DFT results

Within r²SCAN+rVV10, Sc₂O₃ (100) covered by BP (100) is found to have an ideal work of separation of 2.20 J/m^2, a shortest distance across the interface of 1.31 angstrom and an interface dipole potential step ΔV of 2.46 eV.

Cm ScAl3N4(010) [wurtzite (11-20)] on Pna21 ZnGeN2(010) was studied in r²SCAN+rVV10, where its ideal work of separation equals 4.22 J/m^2, its shortest distance across the interface equals 1.86 angstrom and its interface dipole potential step ΔV equals -1.65 eV.